C16H26Cl2N4O4Pt (P-1, #2) was studied in r2SCAN+rVV10, where its mean Bader charge on nitrogen atoms equals -0.57 e, its mean Bader charge on hydrogen atoms equals 0.07 e, its mean Bader charge on platinum atoms equals 1.28 e, its mean Bader charge on carbon atoms equals 0.16 e, its mean Bader charge on oxygen atoms equals -0.65 e and its mean Bader charge on chlorine atoms equals -0.44 e.

Within r2SCAN+U, Cs2PuCl6 (P-3m1) is found to have a mean Bader charge on cesium atoms of 0.89 e, a mean Bader charge on plutonium atoms of 2.29 e and a mean Bader charge on chlorine atoms of -0.68 e.

Fe3CrHf2 (R-3m, #166) was studied in r2SCAN meta-GGA, where its mean Bader charge on hafnium atoms equals 1.26 e, its mean Bader charge on chromium atoms equals -0.19 e and its mean Bader charge on iron atoms equals -0.78 e.

GaRh5Ti6 (Immm, #71) was studied in r2SCAN meta-GGA, where its mean Bader charge on titanium atoms equals 1.35 e, its mean Bader charge on rhodium atoms equals -1.47 e and its mean Bader charge on gallium atoms equals -0.73 e.